Calculated properties

RuNiZrSc (#216); DFT (r2SCAN); g(EF) 0.62 per eV per atom
HfLa3Sb5 (#193); r2SCAN+rVV10; electronic density of states N(EF) with SO coupling 0.31 per eV per atom
SrFeGe (P4/nmm); DFT (r2SCAN); magnetization M 0.00 Bohr magnetons per atom
PrBr2 (R3m); r2SCAN+rVV10; NN Pr–Br separation 3.01 angstrom
ZrNiTe2 (#64); r2SCAN+rVV10; ε2 at 3 eV excluding the intraband (Drude) term 10; ε2 at 5 eV excluding the intraband (Drude) term 8.3
V12Au3Si (Pmmm); DFT (r2SCAN); max. atomic-sphere spin moment ms 1.21 Bohr magnetons; energy of the lowest competing magnetic order relative to the lowest altermagnetic order -6.6 meV per magnetic atom
Na3Sc3IrO8 (R-3m); DFT (r2SCAN); magnetization M 0.07 Bohr magnetons per atom
Sn2Sr3Si2 (#71); DFT (r2SCAN); cell volume per atom 29.7 Å^3/atom
Pd3Sr2Sb (#166); DFT (r2SCAN); 4d orbital population per Pd atom (occupied states) 9.5; centroid of the occupied Pd 4d PDOS (EF = 0) -3.02 eV; 5s orbital population per Sb atom (occupied states) 1.7; centroid of the occupied Sb 5s PDOS (EF = 0) -10.05 eV; 5p orbital population per Sb atom (occupied states) 3.9; centroid of the occupied Sb 5p PDOS (EF = 0) -3.65 eV
MgBaS2 (#129); r2SCAN+rVV10; NN Mg–S separation 2.40 angstrom; NN Ba–S separation 3.06 angstrom
Sc12Fe6Bi (Im-3); DFT (r2SCAN); μ_Sc -0.20 Bohr magnetons; μ_Fe 1.98 Bohr magnetons
C2PN3Cl4 (#63); r2SCAN+rVV10; elastic stiffness C44 1.9 GPa; elastic stiffness C55 2.2 GPa; elastic stiffness C66 6.7 GPa